formula; case; functional; remark; result
adsorbed HCN on Ir(111) with preadsorbed N at 3.9 atoms/nm²; slab area 1.03 × 10⁻¹⁴ cm² per cell; rev-vdW-DF2; -; "Bader charge on the adsorbate (net) -0.01 e; work function change upon adsorption, ΔΦ -1.22 eV; largest harmonic frequency of the adsorbed species 3368 cm-1"
atomic I coadsorbed with a pre-existing Co adlayer (5.4 atoms nm⁻²) on Si-terminated CoSi2(111); slab area 1.12 × 10⁻¹⁴ cm² per cell; rev-vdW-DF2; -; "Bader charge on the adsorbate (net) -0.22 e; work function change upon adsorption, ΔΦ -0.05 eV; largest harmonic frequency of the adsorbed species 95 cm-1"
atomic H adsorbed on Si-terminated MnP-type RhSi(011) (axes b < a < c) precovered with 10.1 F per nm²; 1.58 nm² cell; rev-vdW-DF2; "the surface itself rearranges; the layer rearranges into a lower form than its reference; the layer has a lower arrangement that the search missed; may include a further rebuilding of the surface"; "Bader charge on the adsorbate (net) -0.10 e; work function change upon adsorption, ΔΦ -0.01 eV; largest harmonic frequency of the adsorbed species 1389 cm-1"
Cu(hfac)(vtms) adsorbed on Al-terminated θ-CuAl2(001) precovered with 5.5 C2H5 per nm²; 1.83 nm² cell, hfac: hexafluoroacetylacetonate, vtms: vinyltrimethylsilane, SiC5H12; rev-vdW-DF2; "the surface itself rearranges; it may split as it lands"; "Bader charge on the adsorbate (net) -0.03 e; work function change upon adsorption, ΔΦ 0.03 eV; largest harmonic frequency of the adsorbed species 3147 cm-1"
HCO adsorbed on Ru(0001) precovered with 2,3-dimethylbutadiene at 1.3 molecules per nm²; 1.59 nm² cell, dmbd: 2,3-dimethylbutadiene; rev-vdW-DF2; an adsorbed state may be short-lived; "Bader charge on the adsorbate (net) -0.64 e; work function change upon adsorption, ΔΦ 0.02 eV; largest harmonic frequency of the adsorbed species 2859 cm-1"
SiH2Cl_ad on the CoSi(100) facet terminated by both Co and Si and already bearing CO at a surface density of 3.4 nm⁻²; slab area 1.17 × 10⁻¹⁴ cm² per cell; rev-vdW-DF2; -; "Bader charge on the adsorbate (net) 0.00 e; work function change upon adsorption, ΔΦ -0.09 eV; largest harmonic frequency of the adsorbed species 2146 cm-1"
MoO2Cl2 adsorbed on hydroxylated tetragonal SrTiO3(001), SrO-ended, with 3.3 OH that bridge two Sr and 3.3 lattice OH per nm²; coverage 0.83 per nm², intact; r2SCAN+rVV10; "the real surface's reconstruction is left out; the surface is metastable, as it has a lower form; at best metastable, as a reacted form is lower in r2SCAN+rVV10"; "Bader charge on the adsorbate (net, positive for electron loss) -0.55 e; vacuum level shift upon adsorption 1.84 eV"
InMe3 adsorbed on β-Si3N4(0001) with 6.0 Si-H and 6.0 NH per nm²; molecular adsorption, coverage 0.67 nm⁻²; r2SCAN+rVV10; -; "Bader charge on the adsorbate (net, positive for electron loss) -0.05 e; vacuum level shift upon adsorption 0.34 eV"
NH3 adsorbed on Mo(110) precovered with 2.3 (EtCp) per nm²; 1.75 nm² cell; rev-vdW-DF2; -; "Bader charge on the adsorbate (net) 0.06 e; work function change upon adsorption, ΔΦ -0.06 eV; largest harmonic frequency of the adsorbed species 3454 cm-1"
Hf(MeCp)2(CH3) adsorbed on Si-terminated HfSi(210) (axes b < c < a); -; rev-vdW-DF2; -; "Bader charge on the adsorbate (net) -0.08 e; work-function difference between the surface with and without the adsorbate, one adsorbate per 2.14 nm² -0.71 eV; largest harmonic frequency of the adsorbed species 3183 cm-1"
OH adsorbed on GaN(0001), with three F for every four top Ga atoms; coverage 0.95 per nm², intact; r2SCAN+rVV10; "a self-trapped state could be lower; the gap nearly closes, so it's sensitive to the cell and method; the slab has an unscreened polarization field; a bond of the surface opens"; "Bader charge on the adsorbate (net, positive for electron loss) -0.65 e; vacuum level shift upon adsorption -0.85 eV; magnitude of the net Hirshfeld spin moment on the adsorbate 0.00 Bohr magnetons"
AlCpCl adsorbed on Al/Cu-terminated η2-CuAl(001) (axes b < c < a); -; rev-vdW-DF2; -; "Bader charge on the adsorbate (net) -0.01 e; work-function difference between the surface with and without the adsorbate, one adsorbate per 1.23 nm² -0.38 eV; largest harmonic frequency of the adsorbed species 3155 cm-1"
NH2 adsorbed on α-quartz SiO2(0001) with 9.7 F per nm²; coverage 0.70 per nm², intact; r2SCAN+rVV10; -; "Bader charge on the adsorbate (net, positive for electron loss) 0.01 e; vacuum level shift upon adsorption -0.70 eV; magnitude of the net Hirshfeld spin moment on the adsorbate 0.90 Bohr magnetons"
MoCl4 at Si-terminated MoSi2(112) (tetragonal polymorph) precovered by 4.0 N(CH3)2 per nm²; slab area 1.24 × 10⁻¹⁴ cm² per cell; rev-vdW-DF2; "the surface itself rearranges; a bond is so stretched that an adsorbate may be little more than its pieces; the layer rearranges into a higher form than its reference, and a lower one may exist; an adsorbed state may be short-lived"; "Bader charge on the adsorbate (net) -1.46 e; work function change upon adsorption, ΔΦ 0.54 eV; largest harmonic frequency of the adsorbed species 352 cm-1"
SiCl3 adsorbed on Si-terminated Mo3Si(110) precovered with 11.8 N per nm²; slab area 1.35 × 10⁻¹⁴ cm² per cell; rev-vdW-DF2; "the surface itself rearranges; the layer rearranges into a lower form than its reference; may include a further rebuilding of the surface"; "Bader charge on the adsorbate (net) -0.21 e; work function change upon adsorption, ΔΦ 0.23 eV; largest harmonic frequency of the adsorbed species 554 cm-1"
adsorbed SiH3SiHSiH3 on the mixed Ru/Si-terminated (110) surface of CsCl-type RuSi with a precoverage of 12.3 O atoms per nm²; slab area 0.97 × 10⁻¹⁴ cm² per cell; rev-vdW-DF2; "the surface itself rearranges; the layer rearranges into a lower form than its reference; the search may have missed a lower arrangement of the layer; may include a further rebuilding of the surface"; "Bader charge on the adsorbate (net) 0.20 e; work function change upon adsorption, ΔΦ -0.31 eV; largest harmonic frequency of the adsorbed species 2188 cm-1"